First-principles data

Crystal, System, Method, Remark, Result
amorphous In-Ga-Zn oxide (In:Ga:Zn = 2:1:2), "O atom (neighbours Ga at 1.88 Å (which has 4 O), Ga at 1.89 Å (4 O), Zn at 1.99 Å (4 O)), defect-free, quenched sample 1, 1 eV broadening, energy scale calibrated to ZnO's measured peak", r2SCAN with a full core hole, such values missed their lab check; a learned potential made the glass, oxygen K-edge XAS onset (0.25 Mb cross-section threshold) 532.84 eV; O K-edge absorption centroid position in the 528–548 eV window 538.43 eV; position of the 1st of 3 absorption peaks at the O K edge 534.8 eV; photon energy of O K-edge absorption peak 2 of 3 536.9 eV; energy position of peak 3 of 3 in the O K-edge absorption spectrum 543.9 eV
InGaZnO4 in a low-density amorphous state at 5.53 g/cm³, "O atom (neighbours Ga at 1.84 Å (which has 4 O), Ga at 1.87 Å (4 O), In at 2.18 Å (6 O)), defect-free, quenched sample 4, 1 eV broadening, energy scale calibrated to ZnO's measured peak", r2SCAN with half a core hole, such values missed their lab check; a learned potential made the glass, oxygen K-edge XAS onset (0.25 Mb cross-section threshold) 532.64 eV; O K-edge absorption centroid position in the 528–548 eV window 539.01 eV; position of the 1st of 3 absorption peaks at the O K edge 534.3 eV; photon energy of O K-edge absorption peak 2 of 3 537.0 eV; energy position of peak 3 of 3 in the O K-edge absorption spectrum 545.5 eV
amorphous In-Ga oxide (In:Ga = 1:1), "O atom (neighbours Ga at 1.85 Å (which has 5 O), In at 2.02 Å (6 O), In at 2.22 Å (6 O)), defect-free, quenched sample 2, 1 eV broadening, energy scale calibrated to ZnO's measured peak", r2SCAN with half a core hole, such values missed their lab check; a learned potential made the glass, "oxygen K-edge XAS onset (0.25 Mb cross-section threshold) 531.52 eV; O K-edge absorption centroid position in the 528–548 eV window 538.98 eV; position of the 1st of 5 absorption peaks at the O K edge 532.8 eV; photon energy of O K-edge absorption peak 2 of 5 534.7 eV; energy position of peak 3 of 5 in the O K-edge absorption spectrum 538.7 eV; E_peak (O K-edge XAS, peak 4 of 5) 541.6 eV"
amorphous oxide with a metal composition of In:Ga:Zn = 1:1:2, "O atom (of a hydroxyl; neighbours Ga at 1.91 Å (which has 4 O), Zn at 2.00 Å (4 O); H at 0.968 Å; 0.97 Å from the defect) at interstitial H (charge +1; as a hydroxyl; nearest metals Ga at 2.4 Å, Zn at 2.5 Å, Ga at 3.2 Å, In at 3.3 Å and In at 3.6 Å), 1 eV broadening, energy scale calibrated to ZnO's measured peak", r2SCAN with a full core hole, such values missed their lab check; a learned potential made the glass, oxygen K-edge XAS onset (0.25 Mb cross-section threshold) 533.81 eV; O K-edge absorption centroid position in the 528–548 eV window 539.21 eV; photon energy at the only peak of the oxygen K-edge X-ray absorption spectrum 536.4 eV
amorphous In-Ga-Zn oxide (In:Ga:Zn = 1:3:6), "O atom (neighbours Ga at 1.84 Å (which has 4 O), Zn at 2.11 Å (4 O), Zn at 2.17 Å (4 O), In at 2.19 Å (5 O)), defect-free, quenched sample 1, 1 eV broadening, energy scale calibrated to ZnO's measured peak", r2SCAN with a full core hole, such values missed their lab check; a learned potential made the glass, oxygen K-edge XAS onset (0.25 Mb cross-section threshold) 532.03 eV; O K-edge absorption centroid position in the 528–548 eV window 538.42 eV; position of the 1st of 2 absorption peaks at the O K edge 533.7 eV; photon energy of O K-edge absorption peak 2 of 2 538.1 eV
amorphous oxide with a metal composition of In:Ga:Zn = 1:3:2, "O atom (neighbours Ga at 1.85 Å (which has 4 O), Ga at 1.86 Å (4 O), In at 2.30 Å (6 O); 2.38 Å from the defect) at an O vacancy (charge 0; the missing O was bonded to 1 In and 3 Ga; nearest metals Ga at 1.4 Å, Ga at 1.5 Å, Ga at 2.4 Å, In at 2.4 Å and Ga at 3.2 Å), 1 eV broadening, energy scale calibrated to ZnO's measured peak", LAK with a full core hole on r2SCAN geometries, such values missed their lab check; a learned potential made the glass, "oxygen K-edge XAS onset (0.25 Mb cross-section threshold) 532.29 eV; O K-edge absorption centroid position in the 528–548 eV window 538.25 eV; position of the 1st of 4 absorption peaks at the O K edge 533.6 eV; photon energy of O K-edge absorption peak 2 of 4 535.8 eV; energy position of peak 3 of 4 in the O K-edge absorption spectrum 538.1 eV; E_peak (O K-edge XAS, peak 4 of 4) 545.5 eV"
amorphous oxide with a metal composition of In:Ga:Zn = 3:1:2, O atom (of those within 4 Å) whose 1s level changes most at an O vacancy (charge 0), r2SCAN with half a core hole, such values missed their lab check; a learned potential made the glass; some sites may ionize in a larger cell; some sites include a lasting rearrangement of the glass, "O K-edge onset (σ = 0.25 Mb, 1 eV broadening, calibrated to expt. ZnO peak, avg. of 14 sites) 531.48 eV; lowest O K-edge XAS onset energy among 14 sites (at a cross section of 0.25 Mb, broadened by 1 eV, aligned to the experimental ZnO peak) 530.61 eV; max E_onset of the O K edge (14 sites, σ_abs = 0.25 Mb, broadening 1 eV, aligned to exp. ZnO peak) 532.45 eV; SD (1σ) of the O K-edge XANES onset energy over 14 sites 0.45 eV; center of gravity of the O K-edge absorption from 528 to 548 eV (mean of 14 sites, 1 eV broadening, energy scale calibrated to the measured ZnO peak) 538.64 eV; lowest O K-edge XAS centroid among 14 sites (528–548 eV window, 1 eV broadening, aligned to the experimental peak of ZnO) 538.15 eV"
non-crystalline In2O3, "O atom (of a hydroxyl; neighbours In at 2.23 Å (which has 6 O), In at 2.28 Å (6 O), In at 2.38 Å (6 O), In at 2.58 Å (6 O); H at 0.970 Å; 0.97 Å from the defect) at interstitial H (charge +1; as a hydroxyl; nearest metals In at 2.5 Å, In at 2.5 Å, In at 2.6 Å, In at 2.7 Å and In at 2.8 Å), 1 eV broadening, energy scale calibrated to ZnO's measured peak", r2SCAN with a full core hole, such values missed their lab check; a learned potential made the glass, oxygen K-edge XAS onset (0.25 Mb cross-section threshold) 533.48 eV; O K-edge absorption centroid position in the 528–548 eV window 539.23 eV; position of the 1st of 2 absorption peaks at the O K edge 535.6 eV; photon energy of O K-edge absorption peak 2 of 2 539.5 eV
amorphous oxide with a metal composition of In:Ga:Zn = 4:2:3, "O atom (neighbours Ga at 1.82 Å (which has 4 O), Zn at 1.95 Å (4 O), In at 2.23 Å (5 O)), defect-free, quenched sample 2, 1 eV broadening, energy scale calibrated to ZnO's measured peak", r2SCAN with half a core hole, such values missed their lab check; a learned potential made the glass, oxygen K-edge XAS onset (0.25 Mb cross-section threshold) 531.86 eV; O K-edge absorption centroid position in the 528–548 eV window 538.76 eV; position of the 1st of 3 absorption peaks at the O K edge 535.3 eV; photon energy of O K-edge absorption peak 2 of 3 539.7 eV; energy position of peak 3 of 3 in the O K-edge absorption spectrum 543.8 eV
amorphous In-Zn-O with In:Zn = 1:3, "mean spectrum of 8 random O atoms, defect-free, quenched sample 3, 1 eV broadening, energy scale calibrated to ZnO's measured peak", LAK with a full core hole on r2SCAN geometries, such values missed their lab check; a learned potential made the glass, oxygen K-edge XAS onset (0.25 Mb cross-section threshold) 531.79 eV; O K-edge absorption centroid position in the 528–548 eV window 538.43 eV; photon energy at the only peak of the oxygen K-edge X-ray absorption spectrum 534.7 eV
amorphous In-Ga-Zn oxide (In:Ga:Zn = 10:1:1), "mean spectrum of 8 random O atoms, defect-free, quenched sample 1, 1 eV broadening, energy scale calibrated to ZnO's measured peak", r2SCAN with half a core hole, such values missed their lab check; a learned potential made the glass, oxygen K-edge XAS onset (0.25 Mb cross-section threshold) 531.34 eV; O K-edge absorption centroid position in the 528–548 eV window 538.43 eV; position of the 1st of 2 absorption peaks at the O K edge 533.4 eV; photon energy of O K-edge absorption peak 2 of 2 538.2 eV
amorphous oxide with a metal composition of In:Ga:Zn = 1:2:1, "O atom (neighbours Ga at 1.83 Å (which has 4 O), Zn at 1.89 Å (4 O), In at 2.05 Å (5 O)), defect-free, quenched sample 2, 1 eV broadening, energy scale calibrated to ZnO's measured peak", r2SCAN with a full core hole, such values missed their lab check; a learned potential made the glass, "oxygen K-edge XAS onset (0.25 Mb cross-section threshold) 531.85 eV; O K-edge absorption centroid position in the 528–548 eV window 538.89 eV; position of the 1st of 4 absorption peaks at the O K edge 532.6 eV; photon energy of O K-edge absorption peak 2 of 4 535.5 eV; energy position of peak 3 of 4 in the O K-edge absorption spectrum 537.6 eV; E_peak (O K-edge XAS, peak 4 of 4) 547.4 eV"